{"compound": "Co₂InNi", "space_group": "#65", "method": "DFT-PBE", "density of states N(E) averaged over approximately EF ± 0.2 eV [states/eV per atom]": 1.508, "⟨vF⟩ [10⁵ m/s]": 1.923, "degree of spin polarisation around EF [%]": -74.69, "largest atomic spin magnetic moment [μB]": 1.201}
{"compound": "rock salt scandium monosulphide", "system": "+1% biaxial strain in the (001) plane", "method": "WC", "density of states N(E) averaged over approximately EF ± 0.2 eV [states/eV per atom]": 0.520, "⟨vF⟩ [10⁵ m/s]": 7.354, "strain energy per atom [meV atom⁻¹]": 3.127, "average in-plane stress (tensile positive) [GPa]": 2.687}
{"compound": "MgLa₂Ni₂", "space_group": "#127", "system": "+1% biaxial strain in the (001) plane", "method": "DFT-PBE", "remark": "doubtful", "density of states N(E) averaged over approximately EF ± 0.2 eV [states/eV per atom]": 0.788}
{"compound": "Ti2CrAg2", "space_group": "I4/mmm", "system": "at 7.5 GPa", "method": "DFT-PBE", "density of states N(E) averaged over approximately EF ± 0.2 eV [states/eV per atom]": 0.750, "degree of spin polarisation around EF [%]": 15.37, "largest atomic spin magnetic moment [μB]": 3.476}